At the r2SCAN+rVV10 level, a neutral Si atom on Ga's site in clean GaAs(001)-(2×4)β2 (slab model with a 2.55 nm² lateral cell) (remark: this method missed its lab check; the reference has a trapped carrier, so it depends on that one's depth) shows a segregation energy from the sixth atomic layer to the second atomic layer (a fourfold site) (negative if favourable) of -0.29 eV and a segregation energy from the sixth atomic layer to the second atomic layer (a threefold site) (negative if favourable) of -0.14 eV.

At the HSE06-D3(BJ)//r2SCAN+rVV10 level, a neutral Be atom on Ga's site in clean GaAs(001)-β2(2×4) (2.55 nm² cell) (remark: r2SCAN+rVV10 missed its lab check; a carrier lies partly on the slab's underside; its electronic state is in doubt; may include the trapping of the dopant's carrier) shows a segregation energy from the sixth atomic layer to the second atomic layer (a fourfold site) (negative if favourable) of 0.25 eV, a segregation energy from the sixth atomic layer to the second atomic layer (a threefold site) (negative if favourable) of -0.16 eV and an E(layer 4) − E(layer 6) of -0.23 eV.

According to rev-vdW-DF2//r2SCAN+rVV10, a neutral Al atom on Ga's site in clean GaAs(001)-(2×4)β2 (slab model with a 2.55 nm² lateral cell) (remark: r2SCAN+rVV10 missed its lab check) has a segregation energy from the sixth atomic layer to the second atomic layer (a fourfold site) (negative if favourable) of 0.06 eV, a segregation energy from the sixth atomic layer to the second atomic layer (a threefold site) (negative if favourable) of 0.27 eV and an E(layer 4) − E(layer 6) of 0.00 eV.

According to ωB97M-V//r2SCAN+rVV10, a neutral P atom on As's site in clean GaAs(111)A-(2×2) surface (slab model with a 1.66 nm² lateral cell) (remark: r2SCAN+rVV10 missed its lab check) has a segregation energy from the sixth atomic layer to the second atomic layer (a fourfold site) (negative if favourable) of 0.13 eV, a segregation energy from the sixth atomic layer to the second atomic layer (a threefold site) (negative if favourable) of 0.17 eV and an E(layer 4) − E(layer 6) of 0.04 eV.